formula, symmetry, case, method, remark, result
the gas-phase dissociative electron attachment e⁻ + CdI → Cd + I⁻, -, -, B2GP-PLYP-D3(BJ)//ωB97X-D3(BJ), not checked against measurements, minimum energy thermochemically required for the reaction at 0 K -1.93 eV
dihafnium silicide, No. 140, silicon monovacancy (V_Si), r2SCAN, this method missed its lab check on diffusion in compounds; a lower path may exist, "E_m in the basal plane 6.42 eV; activation energy for diffusion in the basal plane (formation + migration), stoichiometric crystal at 300 °C 9.13 eV"
interstitial H in amorphous InGaZnO4 (cooled at 270 K/ps), -, "168-atom sample no. 6, Fermi level at the conduction band minimum, against ½H2", HSE06 (relaxed in HSE06), a learned potential made the glass; not checked against measurements, "defect formation energy at the lowest-energy site, q = +1 -1.17 eV; energy of formation at the most favourable site (charge -1, only the hydride included at -1) 0.69 eV"
rhombohedral perovskite lanthanum aluminate, -, "lanthanum–oxygen divacancy (V_La–V_O), most favourable atomic arrangement for each defect charge", HSE06, "rough, as the host's stress is far from linear; the supercell may bias an open shell's anisotropy; not checked against measurements", "formation energy relative to the unstrained crystal at -1.5% hydrostatic volume strain, defect charge 0 -19 meV; strain-induced shift in formation energy under +2% in-plane biaxial strain on (001), charge state q = 0 -3 meV"
hydroxylated monoclinic ZrO2(-111) surface (4.5 bridging OH/nm²), -, "Hf atom (in C9H24HfN3; bonded to 3 N, and to 2 O of the surface) of the adsorbed product of the step O-H* + Hf(NEtMe)4 → O-Hf(NEtMe)3* + HNEtMe, adsorbate coverage of 0.75 per nm²", PBEsol ΔSCF on r2SCAN+rVV10 geometries, not checked against measurements; the product may have lower forms; less sure for a transition metal in a compound, chemical shift of the Hf 4f7/2 binding energy relative to hafnium bonded to 4 nitrogen atoms in gaseous tetrakis(ethylmethylamido)hafnium -0.04 eV
α-alumina, No. 167, gadolinium-on-aluminum substitution (Gd_Al), HSE06, a charge may not be stable; the host's gap may be too narrow; 4f levels left out, (0/+) thermodynamic transition level above the valence band edge 0.48 eV; (0/+) thermodynamic transition level below the conduction band edge 7.63 eV
"amorphous multicomponent oxide with In, Ga and Zn cations in a mole ratio of 1:1:2", -, "In atom (neighbours O at 2.08, 2.12, 2.17 and 2.42 Å; H at 1.73 Å; nearest metal Zn at 3.05 Å; 1.73 Å from the defect) at an O vacancy holding two H (charge 0; as two H on metals; the missing O was bonded to 3 In and 1 Zn; nearest metals In at 2.1 Å, Zn at 2.3 Å, In at 2.5 Å, In at 2.6 Å and Zn at 3.4 Å)", r2SCAN ΔSCF, not checked against measurements; a learned potential made the glass; includes a lasting rearrangement of the glass, In 3d core-level binding energy shift relative to the In average in the defect-free film 0.30 eV
an O vacancy holding one H in amorphous In-Ga-Zn oxide (In:Ga:Zn = 2:3:1), -, "charge 0, with H bonded to Ga at 1.53 Å, and 2.33 Å from the nearest O", r2SCAN, a learned potential made the glass, Bader charge of H -0.39 e